DFT results

* atomic oxygen adsorbed on the Si-terminated (110) surface of Mo<sub>3</sub>Si with 3.0 preadsorbed CO per nm², 1.35 nm² cell: optB88-vdW//rev-vdW-DF2 (remark: the same calculation in rev-vdW-DF2 missed its lab check on clean surfaces) formation energy relative to H<sub>2</sub>O(g) and H<sub>2</sub>(g) -0.86 eV, E<sub>ads</sub> − E<sub>ads</sub>(clean surface), positive if weaker -0.09 eV
* Ni(PF3) adsorbed on Al-terminated NiAl(100): optB88-vdW//rev-vdW-DF2 (remark: the same calculation in rev-vdW-DF2 missed its lab check) energy of formation from Ni(s), HF(g), PH<sub>3</sub>(g) and H<sub>2</sub>(g) -3.62 eV
* atomic oxygen bound to Rh(211) in the presence of 1.7 preadsorbed acac ligands per nm², 1.78 nm² cell, acac: acetylacetonate: r²SCAN+rVV10//rev-vdW-DF2 (remark: the same calculation in rev-vdW-DF2 missed its lab check on clean surfaces; the slab's lower magnetic state isn't used) formation energy relative to H<sub>2</sub>O(g) and H<sub>2</sub>(g) 0.09 eV
* missing O atom near the interface of an Al<sub>2</sub>O<sub>3</sub> film on Si(001), 6.7 Å into the amorphous Al2O3 from interface 2, the lower (001) face of Si against Al2O3, at a site bonded to 3 Al, Fermi level at the VBM of Si, against O2 molecules: DFT-r2SCAN (remark: one site in one model; not checked against measurements) defect formation energy E<sub>f</sub> for q = +1 5.81 eV, defect formation energy E<sub>f</sub> for q = 0 6.58 eV
* interstitial O in amorphous In-Zn oxide (In:Zn = 5:1), at a site where it rests at charge 0 as a peroxide ion, with O bonded to Zn at 2.02 Å, Zn at 2.04 Å, In at 2.26 Å, and O bonded to In at 2.14 Å, In at 2.15 Å, Fermi level at the conduction band minimum, against ½O2: DFT-r2SCAN (remark: a learned potential made the glass; not checked against measurements, and a related check on crystals missed; a single hole may be bound too weakly; one site in one model; includes a lasting rearrangement of the glass) E^f (q = -1) 0.18 eV
* Si-site vacancy close to the interface of a HfO<sub>2</sub>/SiO<sub>2</sub> bilayer on Si(110), 4.4 Å into the Si from interface 1, the upper (110) face of Si against SiO2, at a site bonded to 4 Si, Fermi level at the VBM of Si, against Si: DFT-HSE06 (remark: one site in one model; a nearby site is lower; a lower state of another sort isn't counted; not checked against measurements) defect formation energy E<sub>f</sub> for q = +1 3.75 eV, defect formation energy E<sub>f</sub> for q = 0 3.77 eV, defect formation energy E<sub>f</sub> for q = -2 5.42 eV
* interstitial H near the interface of Al2O3 on In0.5Ga0.5As(110), 0.3 Å into the amorphous Al2O3 from interface 2, the lower (110) face of In0.5Ga0.5As against Al2O3, bonded to 1 As at charge +1, bonded to 1 As at charge -1, Fermi level at the VBM of In0.5Ga0.5As, against H2 molecules: HISS (remark: one site in one model; not checked against measurements) defect formation energy E<sub>f</sub> for q = +1 -0.68 eV, defect formation energy E<sub>f</sub> for q = 0 0.18 eV
* H at an interstitial site in amorphous In-Ga-Zn oxide (In:Ga:Zn = 2:3:1 at. ratio), mean over 3 sites with 2 In + 1 Zn around the hydroxyl's O, Fermi level at the conduction band minimum, against ½H2: DFT-HSE06 (remark: a learned potential made the glass; not checked against measurements) E^f (q = +1) -0.75 eV